Computed values

Tb₂NiRh₂(130) slab (space group Cmce, #64), no spin
functional: r²SCAN
E_surf: 1.5 J/m2

La₃AlSe₆(110) slab (space group Cmc2₁, #36)
functional: r²SCAN
E_surf: 0.5 J/m2

Ti₃NbAl₂(01-11) slab (space group P-3m1, #164)
functional: r²SCAN
E_surf: 2.3 J/m2

D024 TiPd₃(0001) slab
functional: r²SCAN
E_surf: 1.7 J/m2

ZrGe2O6 (space group Pbcn), (110) surface
functional: r²SCAN+rVV10
E_surf: 1.7 J/m2

Fe₇Au(321) slab (space group Im-3m, #229)
functional: r²SCAN
E_surf: 2.2 J/m2

KSbP₂S₆(10-1) slab (space group P2₁, #4)
functional: r²SCAN
E_surf: 0.1 J/m2

Cu₂CdGeTe₂S₂(001) slab (space group C2, #5)
functional: r²SCAN
E_surf: 0.4 J/m2